First-principles data

At the r2SCAN level, CsLaSTe (R3m, rhombohedral) shows a V/N of 37.9 Å^3/atom. According to HSE06, the BeTlBr₃(001) surface (C2/m, monoclinic) (21.7 Å thick layer) has an E_vac − E_VBM of 7.27 eV.